With r2SCAN + T-matrix and Boltzmann transport, we obtain for an interstitial N atom (N_i) in cubic InP (F-43m) (neutral, 1 unpaired electron) (remark: this method missed its lab check; leaves out scattering by the defect's spin or reorientation; rough, as an atom is too loosely held to be harmonic) a defect density required to reduce the lattice thermal conductivity by 10% at 300 K of 2e+18 per cm³ and a defect density required to reduce the lattice thermal conductivity by 50% at 300 K of 4.1e+19 per cm³.
With DFT-HSE06, we obtain for nitrogen on the oxygen site near the interface of a-Al2O3 on a-InGaZn4O7 (0.3 Å into the amorphous Al2O3 from interface 1, at a site bonded to 1 Al + 1 Ga + 2 Zn) (remark: one site in one model; includes a wider rearrangement of the stack; not converged with the cell's size; this method missed its lab check) a +4/+2 trap level above the valence band edge of amorphous InGaZn4O7 of 1.10 eV, a (+4/+2) charge transition level below the CBM of amorphous InGaZn4O7 of 1.38 eV, a +4/+2 trap level above the valence band edge of amorphous Al2O3 of 0.97 eV, a (+4/+2) charge transition level below the CBM of amorphous Al2O3 of 4.47 eV, a +2/+1 trap level above the valence band edge of amorphous InGaZn4O7 of 1.25 eV and a (+2/+1) charge transition level below the CBM of amorphous InGaZn4O7 of 1.22 eV.
Calculations on subsurface interstitial P under the Si/Ti-terminated TiSi(210) surface (axes b < c < a, 1.0 P atoms/nm², most stable site 2.15 to 4.3 Å deep) with BEEF-vdW on rescaled rev-vdW-DF2 geometries (remark: the same calculation in rev-vdW-DF2 missed its lab check on pure metals; metastable, as a structure with a displaced host atom lies over 1 eV lower) yield a solution energy of phosphorus with respect to gaseous PH3 less 3/2 H2 (exothermic negative) of 2.23 eV and an energy relative to the adsorbed state P* of 3.20 eV.
With DD-r2SCAN, we obtain for the divacancy (VGe–VGe) in α-Ge (net spin 2 μB at charge -2 and 1 μB at charge -3) (remark: the spin is unsure; a lower electronic state was found; less sure for a partly filled level; such barriers missed their lab check, and real ones can be far lower) an Eb (Marcus), electron capture, q = -2 of 0.25 eV and a nonradiative hole capture barrier in the Marcus approximation, charge state -3 before capture of 1.06 eV.
With r2SCAN on r2SCAN+rVV10 geometries, we obtain for a surface O atom (bonded to Si, and to Zn of the adsorbate; accepting an H bond from N; level with the adsorbate-free surface's top heavy atom) beside the adsorbed product of the step O-H* + ZnEt2 → O-ZnEt* + C2H6 on β-Si3N4(0001) surface with 6.0 OH and 6.0 NH groups per nm² (coverage 0.67 per nm²) (remark: the surface is metastable, as it has a lower form; the product may have lower forms) a Bader effective charge of oxygen in the ground state of -1.48 e and a QTAIM charge of O in the presence of the core hole, including the hole's charge of -0.85 e.
Calculations on a surface Ga atom (bonded to 3 O, and to F of the adsorbate; 0.3 Å below the adsorbate-free surface's top heavy atom; one of 2 alike) beside reacted SiF4 (split into F3Si (on Ga and O) and F (on Ga)) on pristine (010) facet of β-phase Ga2O3 (coverage 0.73 per nm²) with r2SCAN+rVV10 (remark: the surface is metastable, as it has a lower form; other products may be lower) yield a minimum Ga–O bond length of 1.74 angstrom, a longest Ga–O bond length of 1.86 angstrom and a Ga–F(ads) bond length of 2.13 angstrom.
With r2SCAN+rVV10, we obtain for the etch step (*Si)SiCl3 + F(g) → *Si• + SiCl3F(g) (F• breaking the last Si-Si back bond; once the site has reacted with 2 Cl2) on Si(100)-(2×1), with one Cl on each dimer atom (1.18 nm² cell) (remark: this method missed its lab check on barriers; includes the strain of a crowded layer; no saddle was found; semilocal DFT tends to lower or remove radicals' barriers) a reaction barrier with respect to the path's starting point of 0.00 eV and a max_(i<j) (Ej − Ei) along the reaction path, including desorption of 0.31 eV.
With DFT-HSE06, we obtain for a Si-on-Hf substitution adjacent to a W-on-Hf substitution (SiHf–WHf) in monoclinic HfO2 (net spin 1 μB at charge +1 and 2 μB at charge 0, in a metastable form at charge +1) (remark: the carrier changes its orbital on the way; the host also self-traps holes; from an extrapolated curve; such barriers missed their lab check, and real ones can be far lower) a height of the crossing point above the initial-state minimum in the configuration coordinate diagram, hole capture at q = 0 of 1.59 eV.
With optB86b-vdW on r2SCAN geometries, we obtain for vanadium diffusion via vacancies in CuAl2 (I4/mcm) (on Al's site, paired with a vacancy of Al, rich limits set by the pure elements or spontaneous vacancies, ignoring other compounds) (remark: the same calculation in r2SCAN missed its lab check; an upper bound; diffusion in real samples may be far faster) a Cu-rich activation energy for diffusion via equilibrium vacancies of 1.79 eV and an Al-rich activation energy for diffusion via equilibrium vacancies of 2.03 eV.
With r2SCAN+rVV10, we obtain for adsorbed NF3 on bare Ni(111) (coverage 1.20 per nm², intact) (remark: at best metastable, as a reacted form is lower in r2SCAN+rVV10) a net atoms-in-molecules (Bader) charge on the adsorbate of -0.14 e, a change in surface work function due to the adsorbate of -0.27 eV and an unsigned net spin moment of the adsorbate by Hirshfeld population analysis of 0.00 Bohr magnetons.
Calculations on vacancy-compensated Ba-doped HfO2 (monoclinic, P21/c) with 6.25% Ba on cation sites and 3.12% vacancies on O sites (clamped to the polar phase's (111) plane at -2% biaxial strain, in its own lowest orientation, one quasi-random Hf30Ba2O62 cell) with r2SCAN+rVV10 (remark: the monoclinic phase is strongly distorted) yield a theoretical density of 9.937 g cm⁻³ and an effective polar phonon wavenumber of 303 cm⁻¹.
With r2SCAN+rVV10//rev-vdW-DF2, we obtain for CHOH adsorbed on Ru(0001) precovered with 1.3 dmpd per nm² (1.59 nm² cell, dmpd: 2,4-dimethylpentadienyl) (remark: the same calculation in rev-vdW-DF2 missed its lab check on clean surfaces; an adsorbed state may be short-lived; the clean surface's cell may differ in width) a coverage-induced change in adsorption energy from the clean surface (positive if weaker) of 0.17 eV.